First-principles data

| compound | symmetry | method | volume [Å³/atom] |
|---|---|---|---|
| TaCoNi2Al4 | P4/mmm, No. 123 | MS-B86bl | 13 |